Q: What does HSE06+SOC give for Si/Si₀.₉₀₆₂₅Sn₀.₀₉₃₇₅ on a (001) Ge substrate?
A: The calculated band gap of Si is 0.469 eV.

Q: What does DFT-r2SCAN give for a Ni₃Ti/a-ZrO₂ stack (remark: a learned potential made the glass; this method failed a lab check: effective work function on HfO₂)?
A: The gate electrode EWF is 4.13 eV.